CsCuGaAt5 (space group P3, #143) was studied in r²SCAN+rVV10, where its density equals 6.56 g/cm³ and its energy above competing phases equals 51 meV/atom.
LaCu2O4 (space group C2/c) was studied in r²SCAN+U, where its formation energy equals -1.87 eV per atom.